MACE-MPA-0 (machine-learned potential) gives tetragonal RhPt₅Ni₄ in P4/mmm an elastic stiffness c44 of 115.1 GPa, a ν_VRH of 0.330, a longitudinal sound velocity v_l (polycrystalline) of 4.647 km/s, a transverse elastic wave velocity in the polycrystal of 2.341 km/s and a Debye temperature Θ_D from the average sound velocity of 326.4 K.